1. Sn3S5Se, substitutional bismuth impurity at the sulfur site (BiS) (site 2 of 2) in a sheet, on 1 of 20 sublattice sites: r2SCAN calculated widest gap near the Fermi level 0.651 eV
2. orthorhombic Zr3TiVN5 (space group Imm2), (010) slab, slab thickness = 6.7 Å: HSE06 (remark: not the ground state) work function 2.43 eV
3. cubic Tl2ReCl6 (space group Fm-3m), (111) slab, slab thickness = 22.5 Å: HSE06 (remark: not the ground state) ionization energy 6.81 eV
4. CsKMgPb (space group Pm), Ga substituting for Pb, 1 in 12: PBEsol substitution energy 1.05 eV
5. cubic TiMnCoGe (space group F-43m): HSEsol calculated band gap 1.18 eV
6. CuFeSe2 (space group P-42m), Cd substituting for Cu (6-fold site), 1 in 8: HSE06 (remark: doubtful: a hybrid seldom loses a moment, so this one has probably kept a false state from its start) calculated widest gap near the Fermi level 1.162 eV, calculated gap between filled and empty levels 0.000 eV, net spin moment of the cell 0.000 μB, largest spin moment on one atom 3.633 μB
7. tetragonal ordered LaPd2Sb1.5As0.5 (space group P-4m2), neutral lanthanum vacancy defect (VLa), 30-atom supercell, referenced to the pure elements: HSE06 (remark: doubtful: it includes the strain energy of another functional's geometry) defect formation energy 4.81 eV
8. tetragonal CaMgGe (space group P4/nmm), (100) slab, slab thickness = 13.1 Å: HSE06 surface energy 0.92 J/m2
9. rhombohedral MgSnGe2O6 (space group R3), sheet, 1L: LDA calculated band gap 3.56 eV
10. monoclinic TiTa2Nb2 (space group C2/m), (110) slab, slab thickness = 4.3 Å: mBEEF work function 4.07 eV
11. Hf3V2Se9Te (space group P3m1): rVV10 (remark: doubtful) density of states within about 0.4 eV of the Fermi level 0.434 states/eV per atom, spin polarisation near the Fermi level 64.37 %
12. orthorhombic Zr3SiN (space group Cmcm), (100) slab, slab thickness = 6.9 Å: PBEsol work function 3.24 eV
13. orthorhombic ScZr2Bi (space group Cmcm), (110) slab, slab thickness = 8.3 Å: r2SCAN calculated band gap 0.00 eV
14. monoclinic Ta2Mo (space group C2/m), (100) slab, slab thickness = 8.0 Å: r2SCAN density of states within about 0.2 eV of the Fermi level 1.032 states/eV per atom
15. In5Ga2Sn4 (space group C2/m), Ge substituting for Sn (8-fold site), 1 in 12: MS-B86bl (remark: doubtful: it includes the strain energy of another functional's geometry) substitution energy 0.37 eV
16. rhombohedral Mn3Ge2 (space group R-3m), (10-11) slab, slab thickness = 8.4 Å: PBEsol+DMFT largest lasting moment of a d shell in the paramagnet 2.000 μB, largest instantaneous moment of a d shell 2.718 μB, mass enhancement of the quasiparticles 2.962